a-InGaZnO4 at a low density of 5.24 g/cm³, Ga atom (neighbours O at 1.85, 1.86 and 1.87 Å; nearest metal Ga at 2.95 Å; 1.8 Å from the defect) with the most spin in its sphere at an O vacancy (charge +1; the missing O was bonded to 1 Ga and 3 Zn; nearest metals Ga at 1.8 Å, Zn at 2.5 Å, Zn at 2.5 Å, Zn at 2.7 Å and Zn at 3.7 Å)
functional: LAK on r2SCAN geometries
remark: not checked against measurements; a learned potential made the glass; the isotropic part lacks core polarization; this form is never the stable one in HSE06
⁶⁹Ga Fermi-contact hyperfine constant: 2653 MHz
smallest-magnitude principal value of the ⁶⁹Ga hyperfine tensor: 2574 MHz
⁶⁹Ga HFC tensor principal value of intermediate magnitude: 2575 MHz
largest-magnitude principal value of the ⁶⁹Ga hyperfine tensor: 2809 MHz

the gas-phase reaction InH2(NCO) → InH2 + NCO
functional: CCSD(T)//PBE0-D3(BJ)
remark: not checked against measurements
enthalpy of bond dissociation at 298 K: 396.7 kJ/mol

missing oxygen atom in amorphous In-Ga-Zn oxide with In, Ga and Zn in the atomic ratio 1:3:6, mean for O sites with a first coordination shell of 1 In, 2 Ga and 1 Zn
functional: r2SCAN
remark: a learned potential made the glass; not checked against measurements
energy referenced to the average over O sites, charge +2: -0.16 eV

SiHCl3 adsorbed on W(110)
functional: rev-vdW-DF2
remark: some starts fell apart, so it may be short-lived
ΔE_ZPE upon adsorption: 0 eV
q_Bader(ads): -0.11 e
adsorption-induced work function change at a coverage of one adsorbate per 1.14 nm²: -1.05 eV
highest unscaled harmonic adsorbate frequency ω_max: 2212 cm^-1

monoclinic ZrO2 (space group P21/c), Cd on Zr's site
functional: HSE06
remark: this charge state isn't settled
minimum Cd–O interatomic distance in charge state -2: 2.18 Å
Cd displacement from the ideal lattice site, charge state -2: 0.07 Å

the reaction CH3C(CH2)C(CH3)CH2O* + O* → CH3C(CH2)C(CH3)CHO* + OH* on Ru(10-15)
functional: r2SCAN+rVV10//rev-vdW-DF2
remark: not checked against measurements
energy of reaction with all species adsorbed separately: -0.44 eV

c-In2O3, point defect Zn_In, In(C2) site, q = -1
functional: HSE06
on-site force constant of Zn along the softest direction: 4.8 eV/Å²
Zn self-force constant in the principal direction of intermediate stiffness: 7.2 eV/Å²
largest eigenvalue of the on-site force-constant matrix of Zn: 8.2 eV/Å²

Ti2AlC (space group P63/mmc), Si migration by the vacancy mechanism, on Al's site, paired with a vacancy of Al
functional: r2SCAN
remark: not checked against measurements; activation energies built on it missed their lab check
migration energy in the (001) plane: 0.93 eV
highest saddle-point energy for solute jumps, relative to the most stable solute–vacancy pair: 0.70 eV

Co(0001) (clean surface), surface Co atom (bonded to 9 Co, and to C of the adsorbate; level with the adsorbate-free surface's top heavy atom; one of 5 alike) beside reacted Pt(MeCp)Me3 (split into C7H10Pt (on Co) and 2 × CH3 (on Co)), θ = 1.19 nm⁻²
functional: r2SCAN ΔSCF on r2SCAN+rVV10 geometries
remark: its lab check passed, but had no case like this; its calibration, in a metal, may not carry over; other products may be lower; about the mean of a spin-split line
Co 2p3/2 core-level binding energy relative to E_F (calibrated against one experimental peak): 778.34 eV

amorphous In-Ga-Zn-O (In:Ga:Zn = 2:3:1), In atom (bonded to 6 O; 3.79 Å from the defect) at an O vacancy holding one H (charge +1; as H on metal; the missing O was bonded to 1 In and 2 Ga; nearest metals Ga at 1.8 Å, In at 2.2 Å, Ga at 2.9 Å, Ga at 3.4 Å and Ga at 3.6 Å)
functional: HSE06 on r2SCAN geometries
remark: such values missed their lab check, which had only other elements; a learned potential made the glass; includes a lasting rearrangement of the glass
C_Q (e²qQ/h) of ¹¹⁵In: -233 MHz

aluminum and vanadium co-doped tetragonal-phase HfO2 (P42/nmc), at 3.12% and 3.12% of cation sites, respectively, zero stress, one Hf30AlVO64 special quasirandom structure (SQS)
functional: r2SCAN+rVV10
remark: the tetragonal cell is distorted, and is tetragonal only on average
mean Z* of Al: 3.33 e
mean Z* of Hf: 5.26 e
mean Z* of V: 4.96 e
mean Z* of O: -2.59 e

amorphous organosilicate dielectric (SiCOH) with a CH2 bridge fraction of 0.25 (model composition Si32C16O48H32), reaction Si-C + H2O → Si-OH + H-C of one molecule with one Si-C bond, at one 1.87 Å bond picked for a low product, with the attacked Si bonded to 2 O and 2 C, and the leaving C to 2 H and 2 Si at angles of 107°, 111° and 116° to the bond, with the molecule beside it, before it reacts
functional: r2SCAN+rVV10
remark: the glass is a bond-switching model
Si(attacked)–C(leaving) distance: 1.87 Å
Si(attacked)–O(molecule) distance: 4.89 Å
r(O_mol···H_transferred): 0.97 Å
distance of the transferred hydrogen atom from the leaving carbon atom: 6.27 Å

Ga2O3 in the amorphous phase, O atom (bonded to 3 Ga at 1.82 to 1.87 Å), quenched sample no. 1, free of defects
functional: HSE06 on r2SCAN geometries
remark: such values missed their lab check; a learned potential made the glass
¹⁷O C_Q: 5.13 MHz

dissociative electron ionisation of an isolated RuFCl molecule into RuCl⁺, atomic fluorine and 2 outgoing electrons
functional: B2GP-PLYP-D3(BJ)//ωB97X-D3(BJ)
remark: not checked against measurements
reaction threshold energy from thermochemistry at 0 K: 13.01 eV

iridium silicide (IrSi) (space group #62), (100) facet, outer planes as cut: Ir2/Si/Si/Ir2 at depths of 0.0/1.0/1.8/2.8 Å, axes: 5.6 × 3.3 × 6.3 Å
functional: r2SCAN+rVV10//rev-vdW-DF2
remark: not checked against measurements
specific surface energy (at mid-range chemical potentials): 3.63 J m⁻²

bare (111) face of Pt, one impact of a neutral 6.8 eV Xe atom, incidence angle 45° from the surface normal, impact parameters 0.92 and 1.05 Å to two top-layer Pt atoms, slab at 0 K
functional: r2SCAN molecular dynamics
remark: not checked against measurements; one trajectory, not a mean
number of target bonds broken and not re-formed: 0.00

reactant-complex minimum on the gas-phase potential energy surface for SiCl(CH3)3 + Si(O)(OSiH3)3 → SiCl(CH2)(CH3)2 + Si(OH)(OSiH3)3, doublet; second reactant: a molecular model of a non-bridging oxygen, which is an Si-O radical; surface modeled: silica
functional: ωB97X-D3(BJ)
C-H internuclear distance for the bond broken in going from reactants to products: 1.10 Å
C–H Mayer BO (bond cleaved in the reaction): 0.92
O–H distance (bond formed in the reaction): 2.63 Å
Mayer bond order of the new O–H bond made by the reaction: 0.00

tungsten carbide (WC) (space group #187), H at a vacancy trap on the W sublattice, hydrogen absorbed from gaseous H2 at a site bordered by 1 C, counting the cost of creating the vacancy by moving one W to its elemental phase
functional: r2SCAN+rVV10 on rescaled r2SCAN geometries
remark: not checked against measurements
energy of solution ΔE_sol (ZPE not included): 6.30 eV
impurity solution energy after r2SCAN zero-point correction: 6.42 eV

2D GeSe (monolayer, SnS prototype), with -4% biaxial strain applied, after relaxing an initially polar structure
functional: LDA
remark: not checked against measurements
vacuum-aligned VBM (upper-side vacuum): -3.650 eV
conduction band edge E_c relative to the vacuum level on the upper side: -3.494 eV

reaction Mo(PhMe)2(g) + 10 CH3OH(g) → Mo(s) + 10 CO(g) + 14 CH4(g)
functional: ωB97M(2) with measured sublimation enthalpies
remark: the same calculation in ωB97M-V missed its lab check
enthalpy of reaction at 298 K: -3.80 eV

gallium aluminum nitride (GaAl7N8) (space group #8), point defect As_Al, alloy with ordered site occupancy, 2a crystallographic site with 4 adjacent nitrogen atoms, 1.90 Å away on average
functional: DD-RSH-CAM
remark: a further charge may be stable
upper limit of the stable charge-state range: 2 e
lowest thermodynamically stable charge state: -2 e

polar orthorhombic (Pca21) Hf0.5Zr0.5O2 with Ce on 6.25% of the cation sites, (001) film at +1% biaxial strain, one quasi-random Hf15Zr15Ce2O64 cell, uniform polarization reversal with oxygen crossing the cation planes, through Pbcm
functional: LDA
remark: the same calculation in r2SCAN+rVV10 missed its lab check; real films switch at far lower fields
E_c (intrinsic, max. path slope, forward): 15.2 MV/cm
intrinsic coercive field for backward switching, from the steepest slope of the energy path: 15.2 MV/cm

methylated amorphous SiO2 with 2.8 Si-CH3/nm² and 1.4 OH/nm² (model of SiOCH), reaction C3H9Si* + H2 → C3H10Si + H* at a full inhibitor layer of (diethylamino)trimethylsilane (bound by SiMe3(NEt2) + H* → SiC3H9* + C4H11N; 0.7 per nm²), 1.45 nm² surface unit cell, gas-phase pressure of 10 Pa
functional: transition-state theory on ωB97M-V//r2SCAN+rVV10
remark: r2SCAN+rVV10 missed its lab check on layers' densities and losses; one patch of a glass that a learned potential made; the slab may have a lower form
Arrhenius activation energy of the surface reaction starting from the adsorbed state at 250 °C: 2.73 eV
common logarithm of the forward reaction rate coefficient (per second, from the adsorbed state) at 250 °C: -15.8
lg(k_rev/s⁻¹), T = 250 °C: -4.3
activation energy from the local Arrhenius slope for gaseous product desorption at 250 °C: 0.39 eV
250 °C desorption rate constant of the gaseous product, as log10(k/s⁻¹): 12.0
log10 of the reactive sticking coefficient at 250 °C: -28.6

3C-SiC:P (F-43m, 0.926% of Si sites, [P] = 4.5×10²⁰ cm⁻³), periodic charge-neutral doping, pristine r2SCAN lattice constants, SOC not included
functional: LAK on r2SCAN geometries
remark: not checked against measurements
electron Fermi energy referenced to the conduction band edge: 0.290 eV

magnesium oxide (MgO) (space group #225), Li_Mg-V_Mg complex, lowest-energy configuration for each charge state
functional: HSEsol
remark: not checked against measurements
defect relaxation volume in charge state -1 at E_F = E_VBM: 1.8 Å3
charge-state -1 relaxation volume, Fermi level pinned to the conduction band edge: -8.3 Å3

amorphous In-Ga-Zn-O (In:Ga:Zn = 2:2:1), 14 Zn atoms, quenched sample no. 3, free of defects
functional: r2SCAN
remark: not checked against measurements; a learned potential made the glass
average initial-state Zn 1s binding energy shift of the 8 atoms coordinated by 4 O, relative to the average over all Zn atoms: -0.08 eV
average initial-state Zn 1s binding energy shift of the 3 atoms coordinated by 5 O, relative to the average over all Zn atoms: -0.05 eV

HfO2(-111) (monoclinic, hydroxylated, 2.3 terminal OH + 2.3 bridging OH + 2.3 H2O per nm²), surface O atom (bonded to 3 Hf; 1.7 Å below the surface's top heavy atom; one of 6 alike)
functional: r2SCAN+rVV10
minimum O–Hf bond length: 2.15 Å
longest O–Hf bond: 2.18 Å

SiC (space group #186), sulfur replacing carbon at the silicon-core 90° Shockley partial basal dislocation, 4H polytype, Burgers vector 1/3⟨1-100⟩, line along ⟨11-20⟩, glide plane (0001), core structure: glide set, with the double-period reconstruction, one defect per 12.3 Å of line
functional: HSE06 on r2SCAN geometries
remark: not checked against measurements
thermodynamically stable defect charge state at the core, midgap Fermi level: 2 e
ground-state charge of the defect in bulk material away from the dislocation, E_F at the middle of the band gap: 2 e
(+2/0) transition level above the bulk valence band maximum for the defect at the dislocation core: 2.54 eV
ε(+2/+1) − E_VBM in the bulk: 2.59 eV
ε(+1/0) − E_VBM in the bulk: 2.80 eV

5-layer stack of MoS2 in AbA CaC BcB AbA BaB stacking, site order: bottom to top, uppercase = anion
functional: rev-vdW-DF2 with spin-orbit coupling
remark: not checked against measurements
zone-center VBM energy with the top-side vacuum level set to zero: -5.430 eV
layer-projected weight of the valence band maximum (VBM) on layer 1 from the bottom: 18 %
layer-projected weight of the valence band maximum (VBM) on layer 2 from the bottom: 47 %
layer-projected weight of the valence band maximum (VBM) on layer 3 from the bottom: 28 %
layer-projected weight of the valence band maximum (VBM) on layer 4 from the bottom: 7 %
layer-projected weight of the valence band maximum (VBM) on layer 5 from the bottom: 1 %

amorphous In-Ga-Zn-O (In:Ga:Zn = 4:1:1), O atom (bonded to 4 In; 4.00 Å from the defect) at interstitial H (charge -1; as H on metal; nearest metals In at 1.8 Å, In at 1.9 Å, Zn at 3.1 Å, In at 3.3 Å and Ga at 3.3 Å)
functional: r2SCAN
remark: such values missed their lab check; a learned potential made the glass; usually not the lowest form at this charge
¹⁷O C_Q: -1.93 MHz
quadrupolar asymmetry parameter η_Q: 0.39

polar orthorhombic (Pca21) ZrO2 with Tm on 18.8% of the cation sites and compensating vacancies on 4.69% of the O sites, zero stress, one Zr26Tm6O61 special quasirandom structure (SQS)
functional: r2SCAN
remark: not checked against measurements; the polar phase is strongly distorted
B_VRH: 188 GPa
G_VRH: 81 GPa

dissociative electron ionisation of an isolated GeH2FCl molecule into GeH2F⁺, atomic chlorine and 2 outgoing electrons
functional: ωB97M-V//ωB97X-D3(BJ)
remark: not checked against measurements
reaction threshold energy from thermochemistry at 0 K: 12.39 eV